First-principles data

## Y2ZnB2 (Cmmm)
r²SCAN results
Fermi-level DOS projected onto Y 4d orbitals (per eV per Y atom): 0.94
Fermi-level DOS projected onto Zn 3d orbitals (per eV per Zn atom): 0.015
Fermi-level DOS projected onto B 2p orbitals (per eV per B atom): 0.28

## francium copper bromide (Fr3Cu2Br7) (I4/mmm)
r2SCAN+rVV10 results
Fermi-level DOS projected onto Cu 3d orbitals (per eV per Cu atom): 0.54
Fermi-level DOS projected onto Br 4p orbitals (per eV per Br atom): 0.24

## Ti4VN5 (C2/m)
r²SCAN results
Fermi-level DOS projected onto Ti 3d orbitals (per eV per Ti atom): 0.58
Fermi-level DOS projected onto V 3d orbitals (per eV per V atom): 0.66
Fermi-level DOS projected onto N 2p orbitals (per eV per N atom): 0.092

## thallium copper manganese sulfide (TlCuMnS3) (P2_1/m)
r²SCAN results
Fermi-level DOS projected onto Tl 6s orbitals (per eV per Tl atom): 0.032
Fermi-level DOS projected onto Tl 6p orbitals (per eV per Tl atom): 0.12
Fermi-level DOS projected onto Cu 3d orbitals (per eV per Cu atom): 0.33
Fermi-level DOS projected onto Mn 3d orbitals (per eV per Mn atom): 0.36
Fermi-level DOS projected onto S 3p orbitals (per eV per S atom): 0.32